DFT results

Rh2CoSe4 (C2/m); r2SCAN; magnetization M 0.41 μ_B/atom
V3Ca2O8 (C2/m), +0.75% biaxial strain in the (001) plane; HSE06; magnetization M 0.23 μ_B/atom